First-principles data

| Formula | Case | Theory | Remark | C 1s BE (vs. E_vac of the adsorbate-free surface, one-point calibration to experiment) [eV] |
|---|---|---|---|---|
| hydroxylated (001) face of monoclinic-phase HfO₂ bearing 7.6 bridging OH groups per square nanometer | C atom (in C5HF6O2; bonded to H and 2 C) of reacted hexafluoroacetylacetone (enol) (split into C5HF6O2 (on Hf) and H (on O)), coverage = 0.95/nm2 | r2SCAN ΔSCF on r2SCAN+rVV10 geometries | its lab check passed, but had no case like this; other products may be lower | 289.82 |
| F-covered α-cristobalite SiO₂(101) (F coverage = 4.9 nm⁻²) | C atom (bonded to 3 H and Si; one of 2 alike) of intact adsorbed SiMe2(NMe2)2, coverage = 0.61/nm2 | HSE06 ΔSCF on r2SCAN+rVV10 geometries | its lab check passed, but had no case like this | 290.59 |
| bare alpha-Al₂O₃ (0001) | C atom (bonded to 2 H, N and C; one of 2 alike) of intact adsorbed HNEt2, coverage = 0.73/nm2 | HSE06 ΔSCF on r2SCAN+rVV10 geometries | - | 291.59 |
| clean (101)-oriented anatase-type TiO₂ surface | C atom (in C8H24N4Ta; bonded to 3 H and N; C-N 1.47 Å; one of 6 alike) of the adsorbed product of the step Ta(NMe2)5 → Ta(NMe2)4* + NMe2*, coverage = 0.86/nm2 | HSE06 ΔSCF on r2SCAN+rVV10 geometries | its lab check passed, but had no case like this; the product may have lower forms | 290.80 |